First-principles data

Formula	Space group	Functional	Remark	Result	observed
cubic VNiSi	F-43m	r²SCAN	-	net magnetic moment μ 0.33 μ_B/atom	-
ZnTe	F-43m	PBE	doubtful	one-third of the trace of the high-frequency dielectric tensor 9.125; mean long-wavelength refractive index 3.021	electronic permittivity 7.3 (cubic, 300 K), refractive index 2.8 (zincblende, at 1030 nm)